* monoclinic NbI3 (C2/c, #15): r²SCAN+rVV10 calculated lowest direct bandgap 0.34 eV, bandgap calculated with spin–orbit coupling (SOC) 0.32 eV
* V2Rh2Au (P4/mbm), 197Au Mössbauer spectrum: DFT (r2SCAN) Au-site field-gradient asymmetry parameter 0.00